First-principles data

| formula | system | theory | remark | result |
|---|---|---|---|---|
| the gas-phase reaction TiCl(NMe2)3 → Ti(NMe2)3 + Cl | - | a collision-limit estimate on r²SCAN-D4//PBE0-D3(BJ) | not checked against measurements | log10 of an upper bound on the high-pressure rate constant in s⁻¹ (200 °C) -37.6; log10 of an upper bound on the high-pressure rate constant in s⁻¹ (300 °C) -28.1; log10 of an upper bound on the high-pressure rate constant in s⁻¹ (400 °C) -21.4 |
| gas-phase reaction Si(GeH3)(OMe)3 → Si(OMe)3 + GeH3 | - | a collision-limit estimate on r²SCAN-D4//PBE0-D3(BJ) | not checked against measurements | log10 of an upper bound on the high-pressure rate constant in s⁻¹ (200 °C) -14.8; log10 of an upper bound on the high-pressure rate constant in s⁻¹ (300 °C) -9.0; log10 of an upper bound on the high-pressure rate constant in s⁻¹ (400 °C) -5.0 |
| gas-phase reaction Sr(allyl)2 → Sr(allyl) + allyl | - | a collision-limit estimate on ωB97M-V//PBE0-D3(BJ) | not checked against measurements | log10 of an upper bound on the high-pressure rate constant in s⁻¹ (200 °C) -8.1; log10 of an upper bound on the high-pressure rate constant in s⁻¹ (300 °C) -3.4; log10 of an upper bound on the high-pressure rate constant in s⁻¹ (400 °C) -0.1 |
| gas-phase reaction Ni(Me-amd)2 → Ni(Me-amd) + Me-amd | Me-amd: N,N'-dimethylacetamidinato | a collision-limit estimate on CCSD(T)//PBE0-D3(BJ) | not checked against measurements; the program warned about an electronic state | log10 of an upper bound on the high-pressure rate constant in s⁻¹ (200 °C) -24.0; log10 of an upper bound on the high-pressure rate constant in s⁻¹ (300 °C) -16.1; log10 of an upper bound on the high-pressure rate constant in s⁻¹ (400 °C) -10.5 |
| gas-phase reaction InCl2(OMe) → InCl2 + OMe | - | a collision-limit estimate on ωB97M(2)//PBE0-D3(BJ) | not checked against measurements | log10 of an upper bound on the high-pressure rate constant in s⁻¹ (200 °C) -13.4; log10 of an upper bound on the high-pressure rate constant in s⁻¹ (300 °C) -7.8; log10 of an upper bound on the high-pressure rate constant in s⁻¹ (400 °C) -3.9 |
| the gas-phase reaction ZrCl(NMe2)3 → ZrCl(NMe2)2 + NMe2 | - | a collision-limit estimate on CCSD(T)//PBE0-D3(BJ) | not checked against measurements | log10 of an upper bound on the high-pressure rate constant in s⁻¹ (200 °C) -22.0; log10 of an upper bound on the high-pressure rate constant in s⁻¹ (300 °C) -14.7; log10 of an upper bound on the high-pressure rate constant in s⁻¹ (400 °C) -9.5 |
| gas-phase reaction [InMe2(SMe)]2 → 2 InMe2(SMe) | - | a collision-limit estimate on CCSD(T)//PBE0-D3(BJ) | not checked against measurements | log10 of an upper bound on the high-pressure rate constant in s⁻¹ (200 °C) 2.7; log10 of an upper bound on the high-pressure rate constant in s⁻¹ (300 °C) 5.7; log10 of an upper bound on the high-pressure rate constant in s⁻¹ (400 °C) 7.7 |
| the gas-phase reaction Si(SH)4 → Si(SH)3 + SH | - | a collision-limit estimate on r²SCAN-D4//PBE0-D3(BJ) | not checked against measurements | log10 of an upper bound on the high-pressure rate constant in s⁻¹ (200 °C) -19.5; log10 of an upper bound on the high-pressure rate constant in s⁻¹ (300 °C) -12.9; log10 of an upper bound on the high-pressure rate constant in s⁻¹ (400 °C) -8.3 |
| gas-phase reaction [Pb(OEt)2]2 → 2 Pb(OEt)2 | - | a collision-limit estimate on PBE0-D3(BJ) | not checked against measurements | log10 of an upper bound on the high-pressure rate constant in s⁻¹ (200 °C) 1.1; log10 of an upper bound on the high-pressure rate constant in s⁻¹ (300 °C) 4.3; log10 of an upper bound on the high-pressure rate constant in s⁻¹ (400 °C) 6.6 |
| gas-phase reaction In(allyl)3 → In(allyl)2 + allyl | - | a collision-limit estimate on CCSD(T)//PBE0-D3(BJ) | not checked against measurements; the program warned about an electronic state | log10 of an upper bound on the high-pressure rate constant in s⁻¹ (200 °C) -1.5; log10 of an upper bound on the high-pressure rate constant in s⁻¹ (300 °C) 2.2; log10 of an upper bound on the high-pressure rate constant in s⁻¹ (400 °C) 4.8 |
| the gas-phase reaction MgCl(OSiMe3) → MgCl + OSiMe3 | - | a collision-limit estimate on r²SCAN-D4//PBE0-D3(BJ) | not checked against measurements | log10 of an upper bound on the high-pressure rate constant in s⁻¹ (200 °C) -31.3; log10 of an upper bound on the high-pressure rate constant in s⁻¹ (300 °C) -22.6; log10 of an upper bound on the high-pressure rate constant in s⁻¹ (400 °C) -16.5 |
| gas-phase reaction Se(iPr)Cl → SeCl + iPr | - | a collision-limit estimate on ωB97M-V//PBE0-D3(BJ) | not checked against measurements | log10 of an upper bound on the high-pressure rate constant in s⁻¹ (200 °C) -8.3; log10 of an upper bound on the high-pressure rate constant in s⁻¹ (300 °C) -3.6; log10 of an upper bound on the high-pressure rate constant in s⁻¹ (400 °C) -0.2 |
| gas-phase reaction Ti(OMe)3(OEt) → Ti(OMe)2(OEt) + OMe | - | a collision-limit estimate on ωB97M(2)//PBE0-D3(BJ) | not checked against measurements | log10 of an upper bound on the high-pressure rate constant in s⁻¹ (200 °C) -23.3; log10 of an upper bound on the high-pressure rate constant in s⁻¹ (300 °C) -15.7; log10 of an upper bound on the high-pressure rate constant in s⁻¹ (400 °C) -10.4 |
| gas-phase reaction ZnMe(vinyl) → ZnMe + vinyl | - | a collision-limit estimate on PBE0-D3(BJ) | not checked against measurements | log10 of an upper bound on the high-pressure rate constant in s⁻¹ (200 °C) -17.7; log10 of an upper bound on the high-pressure rate constant in s⁻¹ (300 °C) -11.5; log10 of an upper bound on the high-pressure rate constant in s⁻¹ (400 °C) -7.1 |
| the gas-phase reaction SiMe3(CF3) → SiMe3 + CF3 | - | a collision-limit estimate on ωB97M-V//PBE0-D3(BJ) | not checked against measurements | log10 of an upper bound on the high-pressure rate constant in s⁻¹ (200 °C) -25.0; log10 of an upper bound on the high-pressure rate constant in s⁻¹ (300 °C) -17.3; log10 of an upper bound on the high-pressure rate constant in s⁻¹ (400 °C) -11.8 |
| the gas-phase reaction GaPh3 → GaPh2 + Ph | - | a collision-limit estimate on ωB97M-V//PBE0-D3(BJ) | not checked against measurements | log10 of an upper bound on the high-pressure rate constant in s⁻¹ (200 °C) -20.5; log10 of an upper bound on the high-pressure rate constant in s⁻¹ (300 °C) -13.2; log10 of an upper bound on the high-pressure rate constant in s⁻¹ (400 °C) -8.2 |
| gas-phase reaction TaCl4(hfac) → TaCl4 + hfac | hfac: hexafluoroacetylacetonato | a collision-limit estimate on ωB97M(2)//PBE0-D3(BJ) | not checked against measurements | log10 of an upper bound on the high-pressure rate constant in s⁻¹ (200 °C) -23.7; log10 of an upper bound on the high-pressure rate constant in s⁻¹ (300 °C) -15.8; log10 of an upper bound on the high-pressure rate constant in s⁻¹ (400 °C) -10.3 |
| gas-phase reaction WCl5(NHMe2) → WCl5 + HNMe2 | - | a collision-limit estimate on CCSD(T)//PBE0-D3(BJ) | not checked against measurements; spin-orbit coupling is treated only roughly | log10 of an upper bound on the high-pressure rate constant in s⁻¹ (200 °C) 4.0; log10 of an upper bound on the high-pressure rate constant in s⁻¹ (300 °C) 6.5; log10 of an upper bound on the high-pressure rate constant in s⁻¹ (400 °C) 8.2 |
| gas-phase reaction [InMe2F]2 → 2 InMe2F | - | a collision-limit estimate on CCSD(T)//PBE0-D3(BJ) | not checked against measurements | log10 of an upper bound on the high-pressure rate constant in s⁻¹ (200 °C) -2.9; log10 of an upper bound on the high-pressure rate constant in s⁻¹ (300 °C) 0.8; log10 of an upper bound on the high-pressure rate constant in s⁻¹ (400 °C) 3.5 |
| gas-phase reaction AsH2(SMe) → AsH2 + SMe | - | a collision-limit estimate on r²SCAN-D4//PBE0-D3(BJ) | not checked against measurements | log10 of an upper bound on the high-pressure rate constant in s⁻¹ (200 °C) -7.6; log10 of an upper bound on the high-pressure rate constant in s⁻¹ (300 °C) -3.2; log10 of an upper bound on the high-pressure rate constant in s⁻¹ (400 °C) -0.1 |
| the gas-phase reaction Hf(NMe2)3(OiPr) → Hf(NMe2)2(OiPr) + NMe2 | - | a collision-limit estimate on PBE0-D3(BJ) | not checked against measurements | log10 of an upper bound on the high-pressure rate constant in s⁻¹ (200 °C) -20.9; log10 of an upper bound on the high-pressure rate constant in s⁻¹ (300 °C) -13.7; log10 of an upper bound on the high-pressure rate constant in s⁻¹ (400 °C) -8.7 |
| gas-phase reaction AlH2(OMe) → AlH(OMe) + H | - | a collision-limit estimate on r²SCAN-D4//PBE0-D3(BJ) | not checked against measurements | log10 of an upper bound on the high-pressure rate constant in s⁻¹ (200 °C) -20.4; log10 of an upper bound on the high-pressure rate constant in s⁻¹ (300 °C) -13.9; log10 of an upper bound on the high-pressure rate constant in s⁻¹ (400 °C) -9.4 |
| gas-phase reaction Ga(NH2)3 → Ga(NH2)2 + NH2 | - | a collision-limit estimate on CCSD(T)//PBE0-D3(BJ) | not checked against measurements | log10 of an upper bound on the high-pressure rate constant in s⁻¹ (200 °C) -23.0; log10 of an upper bound on the high-pressure rate constant in s⁻¹ (300 °C) -15.7; log10 of an upper bound on the high-pressure rate constant in s⁻¹ (400 °C) -10.7 |
| gas-phase reaction [MgF2]2 → 2 MgF2 | - | a collision-limit estimate on CCSD(T)//PBE0-D3(BJ) | not checked against measurements | log10 of an upper bound on the high-pressure rate constant in s⁻¹ (200 °C) -11.0; log10 of an upper bound on the high-pressure rate constant in s⁻¹ (300 °C) -6.1; log10 of an upper bound on the high-pressure rate constant in s⁻¹ (400 °C) -2.7 |
| gas-phase reaction [Ti(OMe)4]2 → 2 Ti(OMe)4 | - | a collision-limit estimate on r²SCAN-D4//PBE0-D3(BJ) | not checked against measurements | log10 of an upper bound on the high-pressure rate constant in s⁻¹ (200 °C) 10.3; log10 of an upper bound on the high-pressure rate constant in s⁻¹ (300 °C) 11.9; log10 of an upper bound on the high-pressure rate constant in s⁻¹ (400 °C) 13.0 |
| gas-phase reaction PdCl2(PMe3)2 → PdCl2(PMe3) + PMe3 | - | a collision-limit estimate on r²SCAN-D4//PBE0-D3(BJ) | not checked against measurements | log10 of an upper bound on the high-pressure rate constant in s⁻¹ (200 °C) 0.0; log10 of an upper bound on the high-pressure rate constant in s⁻¹ (300 °C) 3.4; log10 of an upper bound on the high-pressure rate constant in s⁻¹ (400 °C) 5.7 |
| gas-phase reaction SnMe → Sn + Me | - | a collision-limit estimate on ωB97M-V//PBE0-D3(BJ) | not checked against measurements; spin-orbit coupling is treated only roughly | log10 of an upper bound on the high-pressure rate constant in s⁻¹ (200 °C) -7.9; log10 of an upper bound on the high-pressure rate constant in s⁻¹ (300 °C) -3.9; log10 of an upper bound on the high-pressure rate constant in s⁻¹ (400 °C) -1.1 |
| gas-phase reaction Zn(NH2)2 → Zn(NH2) + NH2 | - | a collision-limit estimate on r²SCAN-D4//PBE0-D3(BJ) | not checked against measurements | log10 of an upper bound on the high-pressure rate constant in s⁻¹ (200 °C) -19.3; log10 of an upper bound on the high-pressure rate constant in s⁻¹ (300 °C) -12.9; log10 of an upper bound on the high-pressure rate constant in s⁻¹ (400 °C) -8.4 |
| gas-phase reaction [Ti(NH2)4]2 → 2 Ti(NH2)4 | - | a collision-limit estimate on PBE0-D3(BJ) | not checked against measurements; at the collision or kT/h limit | log10 of an upper bound on the high-pressure rate constant in s⁻¹ (400 °C) 13.1 |
| gas-phase reaction AlMe2F → AlMeF + Me | - | a collision-limit estimate on r²SCAN-D4//PBE0-D3(BJ) | not checked against measurements | log10 of an upper bound on the high-pressure rate constant in s⁻¹ (200 °C) -17.9; log10 of an upper bound on the high-pressure rate constant in s⁻¹ (300 °C) -11.7; log10 of an upper bound on the high-pressure rate constant in s⁻¹ (400 °C) -7.3 |
| gas-phase reaction ZrH(NMe2)3 → Zr(NMe2)3 + H | - | a collision-limit estimate on PBE0-D3(BJ) | not checked against measurements | log10 of an upper bound on the high-pressure rate constant in s⁻¹ (200 °C) -17.4; log10 of an upper bound on the high-pressure rate constant in s⁻¹ (300 °C) -11.5; log10 of an upper bound on the high-pressure rate constant in s⁻¹ (400 °C) -7.3 |
| gas-phase reaction ZnH(NEtMe) → Zn(NEtMe) + H | - | a collision-limit estimate on PBE0-D3(BJ) | not checked against measurements | log10 of an upper bound on the high-pressure rate constant in s⁻¹ (200 °C) -19.3; log10 of an upper bound on the high-pressure rate constant in s⁻¹ (300 °C) -13.0; log10 of an upper bound on the high-pressure rate constant in s⁻¹ (400 °C) -8.5 |